Q: What does ωB97M-V/SMD//B3LYP-D4 with no outer waters give for the uncharged aqueous species [Ca(C5H7O2)(OH)(H2O)3] (distorted octahedral, singlet, ligand bound by 2 carbonyl O; ligand, in any protonation state: acetylacetonate)?
A: The Ca partial atomic charge (IAO) is 1.76 e, the intrinsic atomic orbital charge on the acetylacetonate ligand is -0.91 e, the mean IAO partial charge on the H₂O ligands is 0.03 e, the IAO charge on the hydroxide ligand is -0.94 e and the q_IAO(most positive H) is 0.428 e.

Task: estimate the ωB97M-V/SMD//B3LYP-D4 with no outer waters result for aqueous [CaBr(H2O)6]⁺ (capped octahedral, singlet).
Answer: Ca partial atomic charge (IAO) 1.75 e, IAO charge q(Br) of the ligand atom -0.88 e, mean IAO partial charge on the H₂O ligands 0.02 e and q_IAO(most positive H) 0.429 e